PbTaNbV₂O₁₁ (R3m) (+2% equibiaxial strain in (0001)) was studied in r²SCAN, where its strain component in the direction normal to (0001) equals -1.677 %. Within mBJ, tricalcium silicate (Ca₃SiO₅) (I4/mcm) is found to have a direction-averaged hole mass mh (harmonic mean) of 1.570 mₑ. Gd2MnIr4As3 (P-4m2) was studied in GGA-PBEsol, where its formation energy from the elements equals -0.7 eV atom⁻¹. Within rVV10, α-krypton difluoride is found to have an effective mass of electrons of 0.97 mₑ. Pb₃CdBi (P2₁/m) was studied in SevenNet-l3i5 (machine-learned potential) (remark: doubtful: it relaxed to a cell whose proportions differ from the given one's by over 8%; without LO-TO splitting), where its highest-frequency Γ mode without LO–TO splitting equals 86 cm-1. Within PET-OMAD-S (machine-learned potential), TiPtPb (F4̄3m) is found to have a K0 of 134 GPa. Ni₁₂AlSi₃ (P4/mmm) was studied in GGA-PBEsol, where its formation energy from the elements equals -0.5 eV atom⁻¹. Within PET-OMat-S (machine-learned potential), BaCu₄P₂ (R3̄m) is found to have a V/N of 17 Å³/atom.